Calculated properties

the reaction SiH3CH3* → SiH2CH3* + H* on Co/Si-terminated CoSi(100) precovered with 1.9 (EtCp) per nm² (1.56 nm² cell) was studied in harmonic transition-state theory on RPBE//rev-vdW-DF2, where its log₁₀(k_−1/s⁻¹), reverse step, per site with θ = 1 for each reacting adsorbate, T = 300 °C equals 7.8 and its log10 of the reactive sticking coefficient at 300 °C, neglecting site blocking by the layer equals -2.6.